DFT results

reactant complex of the gas-phase reaction Al(CH3CH(CH3)O)(CH3)2 + cyclo[NHSiH2NHSiH2] → Al(cyclo[NSiH2NHSiH2])(CH3CH(CH3)O)(CH3) + CH4, singlet; second reactant: a molecular model of a silazane ring of two Si; surface modeled: silicon nitride / ωB97X-D3(BJ) (remark: a structure keeps a stray imaginary mode) / S − ΣS(free reactants) at 298 K, 1 bar -197.3 J/(mol K)
pre-reaction complex of the gas-phase insertion RhCl₃ + SiCl₂ → Rh(SiCl₃)Cl₂, singlet / ωB97X-D3(BJ) (remark: a ground state's spin is unsure) / S − ΣS(free reactants) at 298 K, 1 bar -185.6 J/(mol K)
the reactant complex of the gas-phase ligand exchange Ru(C2H5)Cp(CO)2 + AlCl3 → RuCpCl(CO)2 + Al(C2H5)Cl2, singlet / ωB97X-D3(BJ) / S − ΣS(free reactants) at 298 K, 1 bar -166.8 J/(mol K) / O–Al bond length (additional bond between the reactants) 1.97 angstrom / MBO(O–Al) for the additional bond between reactants 1 and 2 0.48 / Σq_Hirshfeld (atoms of reactant 1) 0.29 e
reactant complex of the gas-phase abstraction Ru(EtCp)2 + H → Ru(cyclo[C(CHCH3)CHCHCHCH])(EtCp) + H2, doublet / ωB97X-D3(BJ) / S − ΣS(free reactants) at 298 K, 1 bar -60.6 J/(mol K) / Σq_Hirshfeld (atoms of reactant 1) -0.03 e / net spin population on the first reactant fragment 0.04
an intermediate of the gas-phase ligand exchange TiF4 + Al(N(CH3)2)3 → Ti(N(CH3)2)F3 + Al(N(CH3)2)2F, singlet, with both the old and the new bonds / ωB97X-D3(BJ) / S − ΣS(free reactants) at 298 K, 1 bar -182.5 J/(mol K) / Ti–N bond length (additional bond between the reactants) 2.25 angstrom / MBO(Ti–N) for the additional bond between reactants 1 and 2 0.48 / Σq_Hirshfeld (atoms of reactant 1) -0.27 e
reactant complex of the gas-phase insertion Pt(CH3)2(cod) + SiF2 → Pt(SiF2CH3)(CH3)(cod), singlet; cod: 1,5-cyclooctadiene / ωB97X-D3(BJ) / S − ΣS(free reactants) at 298 K, 1 bar -166.9 J/(mol K) / Σq_Hirshfeld (atoms of reactant 1) 0.23 e
product complex of the vapor-phase ligand redistribution Ta(CH₃O)₅ + AlH₃ → TaH(CH₃O)₄ + AlH₂(CH₃O), singlet / ωB97X-D3(BJ) / S − ΣS(free reactants) at 298 K, 1 bar -179.5 J/(mol K) / O–Al bond length (additional bond between the reactants) 1.83 angstrom / MBO(O–Al) for the additional bond between reactants 1 and 2 0.67 / Σq_Hirshfeld (atoms of reactant 1) 0.17 e
the reactant complex of the gas-phase insertion NbBr5 + SiCl2 → Nb(SiBrCl2)Br4, singlet / ωB97X-D3(BJ) / S − ΣS(free reactants) at 298 K, 1 bar -164.9 J/(mol K) / Σq_Hirshfeld (atoms of reactant 1) -0.17 e
product adduct of Si(OCH₃)₃(CH₂CHCH₃) and Si(OH)(OSiH₃)₃ resulting from the gas-phase reaction between Si(OCH₃)₃(CH₂CH₂CH₃) and Si(O)(OSiH₃)₃, doublet; second reactant: a molecular model of a non-bridging oxygen, which is an Si-O radical; surface modeled: silica / ωB97X-D3(BJ) / S − ΣS(free reactants) at 298 K, 1 bar -217.4 J/(mol K) / Σq_Hirshfeld (atoms of reactant 1) 0.32 e / net spin population on the first reactant fragment 0.99
product complex of the vapor-phase ligand redistribution Hf(CH₃O)₄ + Si₂H₆ → HfH(CH₃O)₃ + CH₃OSiH₂SiH₃, singlet / ωB97X-D3(BJ) / S − ΣS(free reactants) at 298 K, 1 bar -179.2 J/(mol K) / O–Si bond length (additional bond between the reactants) 2.04 angstrom / MBO(O–Si) for the additional bond between reactants 1 and 2 0.42 / Σq_Hirshfeld (atoms of reactant 1) 0.20 e
intermediate of the gas-phase reaction MoOF4 + Si(NH2)3 → MoF4 + Si(O)(NH2)3, doublet, with both the old and the new bonds; second reactant: a molecular model of a K centre, which is a threefold Si with an unpaired electron; surface modeled: silicon nitride / ωB97X-D3(BJ) / S − ΣS(free reactants) at 298 K, 1 bar -146.9 J/(mol K) / Σq_Hirshfeld (atoms of reactant 1) -0.35 e / net spin population on the first reactant fragment 1.00
initial adduct of HfCl₄ with Si(OH)(NH₂)₃ in their gas-phase reaction to form Hf(OSi(NH₂)₃)Cl₃ and HCl, singlet; second reactant: a molecular model of a silanol on nitride; surface modeled: silicon nitride / ωB97X-D3(BJ) / S − ΣS(free reactants) at 298 K, 1 bar -180.8 J/(mol K) / Hf–N bond length (additional bond between the reactants) 2.36 angstrom / MBO(Hf–N) for the additional bond between reactants 1 and 2 0.44 / Σq_Hirshfeld (atoms of reactant 1) -0.43 e